crystal & symmetry & system & method & remark & result \\
\hline
diamond (C) & - & arsenic–beryllium defect pair (AsC–BeC), charge 0, spin 1/2, about C3v symmetry, nucleus: C with 4 C at 1.53 to 1.54 Å, 6.2 Å from the atom with the most spin, mean of 3 alike & r2SCAN on HSE06 geometries & - & net spin within the atom's Voronoi cell 0.007 electrons \\
4H-SiC & P63mc & Nb on Si's site, 4H polytype, charge 0, spin 1/2, on the quasi-cubic site of Si, about C1 symmetry, nucleus: Nb with 4 C at 2.02 to 2.12 Å, part of the defect and with the most spin & DFT-HSE06 & not fully relaxed & net spin within the atom's Voronoi cell 0.697 electrons; s-projected spin magnetization within the atom's PAW sphere 0.007 electrons; local p-channel spin population (PAW-sphere projection) 0.003 electrons; d contribution to the site's PAW-sphere spin magnetisation 0.650 electrons \\
baddeleyite-type HfO2 & - & carbon–yttrium defect pair (CO–YHf), charge 0, spin 1/2, on the O site with 3 Hf at a mean 2.08 Å, about C1 symmetry, nucleus: Hf with 6 O at 2.07 to 2.27 Å and 1 C at 2.23 Å, 2.23 Å from the atom with the most spin & r2SCAN on HSE06 geometries & - & net spin within the atom's Voronoi cell 0.010 electrons \\
wurtzite AlN & P63mc & Sc on Al's site next to Ti on Al's site, charge 0, spin 1/2, about Cs symmetry, nucleus: Al with 4 N at 1.88 to 1.91 Å, 3.02 Å from the atom with the most spin & DFT-HSE06 & - & net spin within the atom's Voronoi cell 0.007 electrons; s-projected spin magnetization within the atom's PAW sphere 0.003 electrons; local p-channel spin population (PAW-sphere projection) 0.002 electrons; d contribution to the site's PAW-sphere spin magnetisation 0.002 electrons \\
HfZrO4 & Pc & strontium–tantalum defect pair (SrHf–TaHf), polar orthorhombic phase, Hf and Zr in alternate (001) planes, charge -2, spin 1/2, about C1 symmetry, nucleus: Sr with 8 O at 2.26 to 3.08 Å, part of the defect, 3.52 Å from the atom with the most spin & PBEsol on HSE06 geometries & - & net spin within the atom's Voronoi cell 0.000 electrons \\
zinc-blende InP & F-43m & Mg on In's site next to P on In's site, charge 0, spin 1/2, about C1 symmetry, nucleus: P with 3 In at 2.56 to 2.57 Å and 1 P at 2.64 Å, with the most spin & PBEsol on HSE06 geometries & - & net spin within the atom's Voronoi cell 0.289 electrons \\
A-type La2O3 & - & strontium–yttrium defect pair (SrLa–YLa), charge 0, spin 1/2, about C1 symmetry, nucleus: Y with 6 O at 2.21 to 2.47 Å, part of the defect, 2.42 Å from the atom with the most spin & r2SCAN on HSE06 geometries & a lower, rearranged state exists & net spin within the atom's Voronoi cell -0.013 electrons \\
zinc blende SiGe & F-43m & silicon-site zinc (ZnSi), an ordered alloy, charge 0, spin 1, about C3v symmetry, nucleus: Si with 4 Ge at 2.40 to 2.41 Å, 2.4 Å from the atom with the most spin, mean of 6 alike & DFT-HSE06 & probably depends on the cell's size & net spin within the atom's Voronoi cell 0.035 electrons; local p-channel spin population (PAW-sphere projection) 0.013 electrons; d contribution to the site's PAW-sphere spin magnetisation 0.002 electrons \\
alpha-Al2O3 & - & aluminum-site osmium (OsAl), charge -2, spin 1/2, about C1 symmetry, nucleus: Os with 6 O at 2.08 to 2.39 Å, part of the defect and with the most spin & DD-PBE0 on HSE06 geometries & this charge is never the stable one & net spin within the atom's Voronoi cell 0.714 electrons \\
diamond cubic Si & Fd-3m & calcium interstitial (Ca(i)), charge 0, spin 1, about C3v symmetry, nucleus: Si with 4 Si at 2.35 to 2.36 Å, 5.99 Å from the atom with the most spin, mean of 3 alike & PBEsol on HSE06 geometries & probably depends on the cell's size & net spin within the atom's Voronoi cell 0.009 electrons \\
zircon (ZrSiO4) & - & fluorine–fluorine defect pair (FO–FO), charge +1, spin 1/2, about C2 symmetry, nucleus: Si with 4 O at 1.61 to 1.63 Å, 3.6 Å from the atom with the most spin, mean of 2 alike & DD-PBE0 on HSE06 geometries & this charge is never the stable one & net spin within the atom's Voronoi cell 0.005 electrons \\
monoclinic ZrO2 & - & zirconium-site scandium (ScZr), charge 0, spin 1/2, about C1 symmetry, nucleus: Sc with 7 O at 2.06 to 2.35 Å, part of the defect, 2.2 Å from the atom with the most spin & DFT-HSE06 & a lower, rearranged state exists & net spin within the atom's Voronoi cell -0.008 electrons; s-projected spin magnetization within the atom's PAW sphere -0.001 electrons; local p-channel spin population (PAW-sphere projection) -0.002 electrons; d contribution to the site's PAW-sphere spin magnetisation -0.009 electrons \\
β-Si3N4 & - & germanium–germanium defect pair (GeSi–GeSi), charge -1, spin 1/2, about C1 symmetry, nucleus: Ge with 4 N at 1.87 to 1.93 Å, part of the defect and with the most spin & DD-PBE0 on HSE06 geometries & this charge is never the stable one & net spin within the atom's Voronoi cell 0.348 electrons \\
InGaZnO4 & P2/m & nitrogen–nitrogen defect pair (NO–NO), Ga and Zn ordered in rows, charge +1, spin 1/2, on the O site with 2 Ga and 2 Zn at a mean 1.99 Å and the O site with 2 Ga and 2 Zn at a mean 1.99 Å, about C2h symmetry, nucleus: N with 1 N at 1.39 Å, 1 Ga at 1.85 Å and 2 Zn at 2.27 to 2.29 Å, part of the defect and with the most spin, mean of 2 alike & r2SCAN on HSE06 geometries & - & net spin within the atom's Voronoi cell 0.403 electrons \\
wurtzite GaN & - & magnesium–manganese defect pair (MgGa–MnGa), charge +1, spin 1, about Cs symmetry, nucleus: Mn with 4 N at 1.76 to 1.82 Å, part of the defect and with the most spin & DFT-HSE06 & - & net spin within the atom's Voronoi cell 2.207 electrons; s-projected spin magnetization within the atom's PAW sphere 0.016 electrons; local p-channel spin population (PAW-sphere projection) -0.008 electrons; d contribution to the site's PAW-sphere spin magnetisation 2.171 electrons \\
HfSiO4 & I41/amd & silicon–vacancy defect pair (SiHf–VHf), charge -1, spin 1/2, about C1 symmetry, nucleus: Si with 4 O at 1.59 to 1.67 Å, part of the defect, 3.94 Å from the atom with the most spin & DD-PBE0 on HSE06 geometries & - & net spin within the atom's Voronoi cell 0.000 electrons \\